Simulation summary

DFT (r2SCAN) run on Al2Ga3N6Sc [Cm], neutral vacant Al site (site 1 of 2), 36-atom cell finished: mean outward relaxation of the nearest neighbours around the defect = 0.239 Å, largest displacement of a host atom = 0.265 Å
DFT-PBE run on monoclinic HfO2 [P2_1/c] finished: average distance between Hf and its 7 nearest neighbours = 2.163 Å